compound, space group, case, functional, remark, result
monoclinic hafnia, No. 14, "Ba_{Hf}-Ba_{Hf}, charge 0, on the O site with 3 Hf at 2.04 to 2.14 Å, atom: O with 1 O at 1.46 Å, 2 Hf at 2.04 to 2.64 Å and 2 Ba at 2.59 to 2.65 Å, part of the defect", PBEsol ΔSCF on r2SCAN geometries, such values missed their lab check, O 1s XPS chemical shift vs. the mean of all oxygen sites in the defect-free crystal 2.30 eV
regular Si-Si bond with added H and F near the interface of SiO2 on Si(001) (model 2), -, 1.9 Å into the Si from interface 1, HSE06, one site in one model; not checked against measurements, "reaction energy for passivation exchanging atoms with gas-phase H2 and F2, Fermi level at mid-gap of Si, exothermic negative -4.01 eV; passivation reaction energy (negative if exothermic) from HF (Fermi level at mid-gap of Si) -1.11 eV"